First-principles data

r²SCAN+rVV10//rev-vdW-DF2 gives the reaction Ru(chd)(CO)3* → Ru(cyclo[CH2CHCHCHCHCH])(CO)3* + H* on Ru(10-15) precovered with 5.9 CO per nm² (1.69 nm² cell, chd: 1,3-cyclohexadiene) (remark: the same calculation in rev-vdW-DF2 missed its lab check on clean surfaces' barriers; an adsorbate's ring lies on the surface, and has nearly left its metal; an adsorbed state may be short-lived; the barrier may be far too high, as the path may not begin at the reactant's lowest pose) a reverse barrier referenced to the products adsorbed separately of 2.73 eV.
RPBE//rev-vdW-DF2 gives N2O* dissociation into N2* + O* on the Mo(110) surface at an acac coverage of 2.3 nm⁻² (1.75 nm² cell, acac: acetylacetonate) (remark: the layer rearranges into a higher form than its reference, and a lower one may exist; the layer has a lower arrangement that the search missed) a reverse barrier referenced to the products adsorbed separately of 2.79 eV.
RPBE//rev-vdW-DF2 predicts that the decomposition of HCOOH* into HCOO* and H* over Ir(111) with MeCp preadsorbed at 1.9 × 10¹⁴ cm⁻² (slab area 1.61 × 10⁻¹⁴ cm² per cell) has a reverse barrier referenced to the products adsorbed separately of 0.59 eV.